1. ZnO (P6$_3$mc), wurtzite phase, tensile loading in the [2$\bar{1}$$\bar{1}$0] direction under 8 GPa constant confining pressure, remaining stresses relaxed, stress and strain measured from the hydrostatically compressed state: r²SCAN shortest Zn–O bond length at peak stress among bonds present in the unstrained crystal 1.96 angstrom, largest separation of initially neighbouring zinc and oxygen atoms at the highest stress reached 1.98 angstrom